Q: What does PET-OMat-S (machine-learned potential) give for BaIrNiCu [R3m] (-0.8% biaxial strain in the (0001) plane)?
A: The ΔE vs. the undeformed cell is 2.162 meV atom⁻¹ and the half-trace of the in-plane stress tensor (compression negative) is -2.027 GPa.

Task: estimate the WC result for Cs2SeN2 [R-3m].
Answer: harmonic mean of the directional hole effective masses 1.478 m_0

Q: What does DFT-LDA give for ZrCdAg2 [I-4m2]?
A: The electronic DOS in a window of about ±0.2 eV centered on the Fermi energy is 0.428 states/eV per atom and the avg. Fermi velocity vF is 4.829 10⁵ m/s.

Task: estimate the vdW-DF-cx result for Pb5Ge4Si3 [P3m1] (remark: doubtful: it includes the strain energy of another functional's geometry).
Answer: formation energy from the elements 0.3 eV atom⁻¹